Simulation summary

When the gas-phase reaction Ru(hfac)2(CO)2 → Ru(hfac)(CO)2 + hfac (hfac: hexafluoroacetylacetonate) is calculated with a collision-limit estimate on ωB97M-V//PBE0-D3(BJ) with Lindemann falloff (remark: not checked against measurements), the log k upper limit (base 10, k in s⁻¹) at 300 °C and 100 Pa N$_{2}$ is -8.4. When BN (space group No. 216) (300 K, relaxation-time approximation) is calculated with PBEsol (partly with r2SCAN force constants) + Boltzmann transport (3- and 4-phonon and isotope scattering), the frequency up to which the spectral thermal conductivity integrates to 10% of κ$_{lat}$ is 2.6 THz, the frequency up to which the spectral thermal conductivity integrates to 50% of κ$_{lat}$ is 11 THz and the frequency up to which the spectral thermal conductivity integrates to 90% of κ$_{lat}$ is 20 THz. We ran r2SCAN+rVV10//rev-vdW-DF2 on the formation of Ta(CH$_{3}$OH)N* from Ta(CH$_{3}$O)(NH)* on the N-terminated (10$\bar{1}$1) facet of ε-phase TaN (remark: this method puts whole depositions too far uphill) and found that its ΔE$_{rxn}$ (species adsorbed separately) is 1.33 eV. When methyl alcohol adsorbed on an uncovered molybdenum (110) surface (coverage 0.89 per nm², reacted: split into CH3O (on Mo) and H (on Mo), 1 O-H bond opened) is calculated with vdW-DF2 (remark: the same calculation in r2SCAN+rVV10 missed its lab check; other products may be lower), the adsorption energy with surface reaction, referenced to the gas-phase molecule (exothermic negative) is -2.12 eV. We ran detailed balance with unit sticking on RPBE//rev-vdW-DF2 on Rh(Me-amd)(CO)2 adsorbed on Si-terminated MnP-type RhSi(011) (axes b < a < c) (Me-amd: N,N'-dimethylacetamidinate) (remark: the same calculation in rev-vdW-DF2 missed its lab check on binding energies; some starts fell apart, so it may be short-lived) and found that its log10 of the desorption rate constant in s⁻¹ at 200 °C is 3.5, its log10 of the desorption rate constant in s⁻¹ at 300 °C is 6.3 and its log10 of the desorption rate constant in s⁻¹ at 400 °C is 8.3. We ran PBE0-D3(BJ) on the gas-phase reaction CuCl(PMe3) → CuCl + PMe3 and found that its d$_{reactant}$(Cu-P), leaving ligand is 2.143 Å, its total Wiberg-Mayer bond order to the dissociating ligand is 0.52, its inverse compliance constant of the breaking bond is 169 N/m, its sum of Bader atomic charges over the leaving ligand in the reactant is 0.28 e and its vertical bond dissociation energy, electronic energy only is 236 kJ/mol. When Mo substituting for Si at the coincidence interface of tetragonal MoSi2(110) with Ti(0001) (one antisite atom per 0.71 nm², matched at 4:9 surface cells, rotated by 0.1°, Ti strained by 2.8% and 2.5%) is calculated with r2SCAN meta-GGA (remark: not checked against measurements; an idealized interface, with no sites tried inside the Ti; a lower, rearranged form isn't counted; the conductor would break within itself first), the free-surface segregation energy from a substitutional site in bulk MoSi2 (negative if bound) (antisite atom on the Ti fracture surface) is -0.58 eV. When the etch step *Hf + *NH2 + HF(g) + H2O(g) → *Hf-F + H2O(g) + NH3(g) (HF turning NH2 into NH3, with H2O as the proton's relay) on aminated monoclinic HfO2(001), with 3.8 bridging NH2 and 3.8 bridging OH per nm² (1.06 nm² cell) is calculated with ωB97M-V//r2SCAN+rVV10 (remark: not checked against measurements; the surface is metastable, as it has a lower form), the activation energy E$_{a}$, referenced to the adsorbed state is 0.18 eV, the energy of the transition state relative to the isolated reactants is -0.90 eV and the reverse reaction barrier with the products still adsorbed is 1.17 eV.